{"formula": "polar orthorhombic (Pca21) Hf₀.₅Zr₀.₅O₂ with La on 6.25% of the cation sites and Ta on 6.25% of the cation sites", "case": "uniform cation-plane-crossing switching path through Pbcm (oxygen crosses), (001) film, ε_biax = +2%, one quasirandom Hf₁₄Zr₁₄La₂Ta₂O₆₄ cell", "xc": "DFT (LDA)", "remark": "not checked against measurements", "switching barrier [meV per formula unit]": 140.7, "energy of the reversed state relative to the start, with the dopants left in place [meV per formula unit]": -0.1, "spontaneous polarization (half the charge switched along c) [μC/cm²]": 69.6}
{"formula": "polar o-Hf₀.₇₅Zr₀.₂₅O₂ with 12.5% of the cations replaced by Y and 3.12% of the O sites left vacant as compensation", "case": "zero external stress, random alloy modelled by one Hf₂₁Zr₇Y₄O₆₂ SQS", "xc": "r²SCAN+rVV10", "mean static permittivity (at fixed strain)": 22.8, "static permittivity along the long axis a (at fixed strain)": 19.7, "static permittivity along b (at fixed strain)": 22.9, "static permittivity along the polar axis c (at fixed strain)": 25.9}
{"formula": "polar orthorhombic ZrO₂ (space group Pca2_1) with 3.12% of the cations replaced by La and 1.56% of the anions replaced by Cl", "case": "zero pressure, single Zr₃₁LaO₆₃Cl SQS realization, uniform (no nucleation or domain walls) switching through the tetragonal phase", "xc": "DFT (LDA)", "remark": "not checked against measurements", "switching barrier [meV per formula unit]": 50.7, "energy of the reversed state relative to the start, with the dopants left in place [meV per formula unit]": 11.2, "spontaneous polarization (half the charge switched along c) [μC/cm²]": 54.5}
{"formula": "amorphous indium gallium oxide with an atomic In:Ga ratio of 2:1", "case": "O atom (bonded to 2 In and 1 Ga; to 3 In and 1 Ga without the defect; 2.70 Å from the defect) at an O vacancy (charge +2; the missing O was bonded to 1 In and 2 Ga; nearest metals Ga at 2.1 Å, Ga at 2.2 Å, In at 2.3 Å, Ga at 3.2 Å and In at 3.5 Å)", "xc": "HSE06 on r²SCAN geometries", "remark": "such values missed their lab check; a learned potential made the glass", "quadrupole coupling C_Q of ¹⁷O [MHz]": 5.00}
{"formula": "rhombohedral LaAlO3", "sg": "R-3c", "case": "interstitial Mo", "xc": "DD-RSH-CAM", "remark": "the guest may have taken a host atom's site", "distance from the Mo atom to its nearest neighbour, O (charge +6) [Å]": 1.78, "distance from the Mo atom to its nearest neighbour, O (charge +5) [Å]": 1.87, "distance from the Mo atom to its nearest neighbour, O (charge +4) [Å]": 1.94}
{"formula": "reaction chd* → cyclo[CH2CHCHCHCHCH]* + H* on Ru(0001) precovered with 3.1 Me-amd per nm²", "case": "1.59 nm² cell, Me-amd: N,N'-dimethylacetamidinate, chd: 1,3-cyclohexadiene", "xc": "r²SCAN+rVV10//rev-vdW-DF2", "remark": "the same calculation in rev-vdW-DF2 missed its lab check on clean surfaces' barriers; any barrier to entering the layer is left out", "energy of the transition state relative to the gas-phase reactant [eV]": -0.31}
{"formula": "amorphous InGaZnO₄ capped with amorphous HfO₂", "case": "O atom (bonded to 1 Ga at 1.86 Å and 2 Hf at 2.02 to 2.13 Å; 0.7 Å into the amorphous HfO2 from the interface) in a stack", "xc": "PBEsol ΔSCF on HSE06 geometries", "remark": "atoms' shifts narrowly missed their lab check; one small model of the interface", "core-level O 1s binding-energy shift (relative to the mean line inside the amorphous HfO2) [eV]": 0.93, "initial-state part of the O 1s shift (relative to the mean line inside the amorphous HfO2) [eV]": 0.80, "final-state (screening) part of the O 1s shift (relative to the mean line inside the amorphous HfO2) [eV]": 0.13}
{"formula": "CoCl₂* dissociation to CoCl* and Cl* on the Co/Si-terminated CoSi(100) surface with 13.7 preadsorbed Si atoms per nm²", "case": "surface cell area 1.17 nm²", "xc": "harmonic transition-state theory on RPBE//rev-vdW-DF2", "remark": "the surface itself rearranges; the layer rearranges into a higher form than its reference, and a lower one may exist; the saddle has no imaginary mode on a rigid slab", "log10 of the backward rate constant in s⁻¹ (300 °C, per site at unit coverages)": 2.6}
{"formula": "amorphous indium gallium oxide with an atomic In:Ga ratio of 1:1", "case": "In atom (bonded to 6 O; to 5 O without the defect; 3.65 Å from the defect) at interstitial H (charge +1; as a hydroxyl; nearest metals Ga at 2.3 Å, Ga at 2.5 Å, In at 2.7 Å, In at 2.8 Å and Ga at 3.3 Å)", "xc": "DFT-r2SCAN", "remark": "such values missed their lab check, which had only other elements; a learned potential made the glass; includes a lasting rearrangement of the glass", "quadrupole coupling C_Q of ¹¹⁵In [MHz]": -291, "field-gradient asymmetry η": 0.19}
{"formula": "aqueous conversion of [Hf(C2H4NO2)(OH)2(H2O)3]⁺ (pentagonal bipyramidal, singlet, ligand bound by 1 amine N and 1 carboxyl O) to [Hf(C2H5NO2)(OH)3(H2O)2]⁺ (octahedral, singlet, ligand bound by 1 carboxyl O, protonated at amine N)", "case": "balanced by liquid water; ligand, in any protonation state: glycinate", "xc": "LC-ωPBE-D3(BJ)/SMD//B3LYP-D4 with no outer waters", "remark": "not checked against measurements", "standard Gibbs energy change at 25 °C [kJ/mol]": 0.6}
{"formula": "vacuum-separated Hf₀.₅Zr₀.₅O₂ (001) slab containing 6 cation layers and constructed from the monoclinic structure (space group P21/c)", "case": "Hf and Zr in alternate planes, 2×1 cell, bare, doped with 1 Ce for Hf per 53 Å² cell, dopants in the second cation layer at the face with the lower vacuum level before doping", "xc": "r²SCAN on r²SCAN+rVV10 geometries", "remark": "not checked against measurements", "solution energy (taking up fluorite CeO2 and giving off monoclinic HfO2) [eV per Ce]": 0.608, "change on doping in the vacuum-level step (face with the higher vacuum level before doping minus face with the lower vacuum level before doping) [eV]": 0.00}
{"formula": "amorphous oxide with a metal composition of In:Ga:Zn = 5:1:3", "case": "In atom (bonded to 5 O; to 6 O without the defect; 3.08 Å from the defect) at interstitial H (charge +1; as a hydroxyl; nearest metals Zn at 2.3 Å, Zn at 2.4 Å, Zn at 2.6 Å, In at 2.8 Å and Zn at 3.0 Å)", "xc": "DFT-r2SCAN", "remark": "not checked against measurements; a learned potential made the glass; without the cell's charged background, about 0.2 eV higher per unit of positive charge; with the core hole its sign may differ", "initial-state In 1s binding-energy shift (relative to its element's mean in the defect-free film) [eV]": -0.24, "initial-state In 1s binding-energy shift (relative to the same atom without the defect) [eV]": 0.17}
{"formula": "the aqueous oxidation of the Si-Ge bond of SiH3-GeH3 (a cluster model of SiGe) by H2SO5", "case": "3 further explicit waters, etchant at 1 mol/L, its parts already together, one-step oxidation", "xc": "LC-ωPBE-D3(BJ)/SMD//B3LYP-D4", "remark": "this method missed its lab check; ωB97M-V's barriers for Ge and SiGe are far above those from measured etch rates", "Gibbs energy barrier at 25 °C (largest rise from the reactants or any minimum reached first) [kJ/mol]": 147.8, "log10 of the Eyring rate per bond in s⁻¹ (25 °C, 1 mol/L of preassociated etchant)": -13.1}
{"formula": "Si₄O₅N₂ with an amorphous structure", "case": "reaction Si-O + H2 → Si-H + H-O of one molecule with one Si-O bond, at one 1.69 Å bond picked for a low transition state, with the attacked Si bonded to 3 N and 1 O, and the leaving O to 2 Si at an angle of 94° to the bond, with the molecule beside it, before it reacts", "xc": "r²SCAN+rVV10", "remark": "a learned potential made the glass", "distance from the attacked Si to the leaving O [Å]": 1.69, "distance from the attacked Si to the molecule's attacking H [Å]": 3.26, "distance from the molecule's attacking H to the transferred H [Å]": 0.75, "distance from the leaving O to the transferred H [Å]": 3.70}
{"formula": "gas-phase ligand exchange Cu(P(CH3)3)(acac) + AlCl3 → Cu(P(CH3)3)Cl + Al(acac)Cl2", "case": "acac: acetylacetonate", "xc": "r²SCAN-D4//ωB97X-D3(BJ)", "remark": "not checked against measurements", "reaction enthalpy at 298 K [kJ/mol]": -176.6}
{"formula": "reaction Ti(CH3)Cl3* → Ti(CH2)Cl3* + H* on Al-terminated γ-TiAl(110) precovered with 8.8 CH3 per nm²", "case": "surface cell area 1.37 nm²", "xc": "harmonic transition-state theory on r²SCAN+rVV10//rev-vdW-DF2", "remark": "the same calculation in rev-vdW-DF2 missed its lab check on clean surfaces' barriers; the layer has a lower arrangement that the search missed; the surface itself rearranges; the search may have missed a lower arrangement of the layer; may include a further rebuilding of the surface; the layer is metastable; any barrier to entering the layer is left out; only an estimate, as no saddle converged; the slab's lower magnetic state isn't used; may be too fast, as any rise to the separated fragments isn't counted", "log10 of the reaction probability per collision from the gas (300 °C, if the layer doesn't block it)": -4.6}
{"formula": "hexagonal La2O3", "sg": "P-3m1", "case": "C on La's site, net spin 0 μB at charge +1 and 1 μB at charge 0", "xc": "HISS", "remark": "one charge is never the lowest (negative U); the host also self-traps holes; such values missed their lab check", "vertical emission energy if radiative (hole capture at charge 0) [eV]": 4.21}
{"formula": "amorphous oxide with a metal composition of In:Ga:Zn = 1:4:1", "case": "O atom (bonded to 3 Ga and 1 Zn; 3.33 Å from the defect) at an O vacancy holding one H (charge -1; as H on metal; the missing O was bonded to 2 Ga; nearest metals Ga at 1.9 Å, Ga at 2.3 Å, Zn at 2.6 Å, Ga at 2.9 Å and Zn at 3.0 Å)", "xc": "DFT-r2SCAN", "remark": "such values missed their lab check; a learned potential made the glass; metals trap two of the electrons, and in HSE06 such forms are almost never as stable as charge +1", "quadrupole coupling C_Q of ¹⁷O [MHz]": -4.26, "field-gradient asymmetry η": 0.35}
{"formula": "amorphous oxide with a metal composition of In:Ga:Zn = 3:1:2", "case": "O atom (neighbours Ga at 1.84 Å (which has 4 O), Zn at 1.95 Å (4 O), Ga at 1.96 Å (5 O); 2.96 Å from the defect) at an O vacancy (charge 0; the missing O was bonded to 1 In, 1 Ga and 2 Zn; nearest metals In at 1.4 Å, Zn at 1.8 Å, Zn at 2.6 Å, Ga at 3.0 Å and Ga at 3.6 Å)", "xc": "LAK with a full core hole on r²SCAN geometries", "remark": "such values missed their lab check; a learned potential made the glass", "shift of the onset of the O K-edge absorption (relative to the same atom without the defect) [eV]": -0.38, "shift of the centroid of the O K-edge absorption (relative to the same atom without the defect) [eV]": 0.31}
{"formula": "gaseous ZnEt2(NHMe2)", "case": "name: (dimethylamine)diethylzinc", "xc": "binary-encounter-Bethe (BEB) theory on Hartree-Fock orbitals with an ωB97M-V threshold", "remark": "this method missed its lab check", "peak total electron-impact ionization cross section [Å²]": 22.4}
{"formula": "a-SiC:H with 42 at.% H (modeled as Si₄₀C₄₄H₆₀)", "case": "reaction Si-C + CH3OH → Si-OCH3 + H-C of one molecule with one Si-C bond, at one 1.91 Å bond picked for a low transition state, with the attacked Si bonded to 1 H and 3 C, and the leaving C to 1 H and 3 Si at angles of 101°, 103° and 131° to the bond, with the molecule beside it, before it reacts", "xc": "r²SCAN+rVV10", "remark": "the glass is a bond-switching model", "Bader charge of the attacked Si [e]": 2.72, "Bader charge of the leaving C [e]": -2.04, "Bader charge of the molecule's O [e]": -1.20, "Bader charge of the transferred H [e]": 0.60}
{"formula": "monoclinic hafnium(IV) oxide", "case": "Y–Mg complex (Y_Hf–Mg_Hf), charge 0, spin 1/2, about C1 symmetry, nucleus: Mg with 6 O at 1.98 to 2.30 Å, part of the defect, 2.3 Å from the atom with the most spin", "xc": "DD-PBE0 on HSE06 geometries", "net spin on the atom (in its Voronoi cell) [electrons]": 0.002}
{"formula": "bare (101) surface of anatase TiO₂", "case": "C atom (bonded to O and 2 C; one of 2 alike) of intact adsorbed acetylacetone (enol), coverage 0.86 × 10¹⁴ cm⁻²", "xc": "r²SCAN ΔSCF on r²SCAN+rVV10 geometries", "remark": "not checked against measurements", "initial-state part of the C 1s shift (relative to C bonded to O and 2 C in gaseous Hacac, C-O 1.25 Å, C-C 1.43 to 1.50 Å) [eV]": 1.63}
{"formula": "GaAs(110) (clean surface)", "case": "surface Ga atom (bonded to 3 As, and to Cl and Zr of the adsorbate; 0.6 Å below the adsorbate-free surface's top heavy atom) beside intact adsorbed ZrCl4, coverage 0.74 × 10¹⁴ cm⁻²", "xc": "HSE06 ΔSCF on r²SCAN+rVV10 geometries", "remark": "its lab check passed, but had no case like this", "core-level Ga 2p3/2 binding-energy shift (relative to the substrate's own line) [eV]": 0.29}
{"formula": "CH₃CCHC(CH₂)O* → CH₃CCHCCH₂* + O* step on the (101) face of Al/Cu-terminated θ-CuAl₂", "xc": "RPBE//rev-vdW-DF2", "activation barrier from the adsorbed reactant [eV]": 0.75}
{"formula": "Cl on O's site in amorphous In-Ga-Zn oxide (In:Ga:Zn = 3:2:1)", "case": "at an O site originally bonded to Ga at 1.88 Å, Ga at 1.89 Å, In at 2.25 Å, In at 2.29 Å, Fermi level at the conduction band minimum, against ½Cl2 and ½O2", "xc": "DFT-HSE06", "remark": "a learned potential made the glass; not checked against measurements; one site in one model; includes a lasting rearrangement of the glass", "formation energy (charge +1) [eV]": 2.16}
{"formula": "aqueous cleavage of the Si-O bond of Si(OH)3-OB(OH)3⁻ (a cluster model of borosilicate glass) by OH⁻ with N(CH3)4⁺", "case": "3 additional explicit water molecules, 1 M preassociated etchant, associative pathway", "xc": "ωB97M-V/C-PCM//B3LYP-D4", "remark": "this method missed its lab check", "Gibbs energy barrier at 25 °C (largest rise from the reactants or any minimum reached first) [kJ/mol]": 58.4, "log10 of the Eyring rate per bond in s⁻¹ (25 °C, 1 mol/L of preassociated etchant)": 2.6}
{"formula": "ScAl", "sg": "Pm-3m", "case": "free-standing 0.6 nm diameter [100] nanowire, 5 atoms per repeat, as Al3Sc2", "xc": "PBEsol on rescaled r²SCAN geometries", "remark": "not checked against measurements", "excess energy over the bulk crystal (0 K, surplus atoms referred to Al metal) [eV/atom]": 1.276, "excess energy per nominal surface area (0 K, surplus atoms referred to Al metal) [J/m²]": 1.63}
{"formula": "amorphous In₃GaZn₂O₈ capped with amorphous HfO₂", "case": "added O atom (bonded to 1 O at 1.45 Å, 1 Zn at 2.12 Å and 1 Hf at 2.21 Å; 1.0 Å into the amorphous HfO2 from the interface) at interstitial O (charge 0; 1.0 Å into the amorphous HfO2 from the interface) in a stack", "xc": "r²SCAN ΔSCF on HSE06 geometries", "remark": "atoms' shifts narrowly missed their lab check; one small model of the interface", "core-level O 1s binding-energy shift (relative to the mean line inside the amorphous HfO2 without the defect) [eV]": 1.70}
{"formula": "SiO₂/Si(001)", "case": "Si atom (bonded to 3 Si at 2.28 to 2.33 Å; 2.7 Å from the defect's centre; 2.2 Å into the Si from the interface) at C on Si's site with added H (charge -1; 3.8 Å into the Si from the interface) in a stack", "xc": "DFT-HSE06", "remark": "one small model of the interface", "intrinsic-atomic-orbital (IAO) charge of Si (ground state) [e]": -0.41}
{"formula": "otherwise H-terminated Si(110)", "case": "reaction CH3* + H* → CH4(g) (recombinative desorption) at two top atoms that face each other across a trough (Ge-CH3 and Ge-H), 1.25 nm² surface cell", "xc": "rev-vdW-DF2//r²SCAN+rVV10", "remark": "r2SCAN+rVV10 missed its lab check on barriers; a state with two lone dangling bonds may have a lower, spin-polarized form", "activation barrier (from the start of the path) [eV]": 2.17, "reverse barrier (from the adsorbed products) [eV]": 1.04}
{"formula": "gas-phase dissociative ionization e⁻ + NbF5(SMe2) → NbF4(SMe2) + F⁺ + 2 e⁻", "xc": "PBE0-D3(BJ)//ωB97X-D3(BJ)", "remark": "not checked against measurements", "thermochemical threshold energy at 0 K [eV]": 22.66}